DFT results

ScIn6GaN8 (C2/m), neutral Sc-on-In antisite (site 3 of 3), 32-atom cell by r2SCAN meta-GGA => mean radial shift ⟨Δr⟩ of the defect's first neighbours (negative if inward) -0.036 Å, maximum host-atom displacement Δr_max 0.123 Å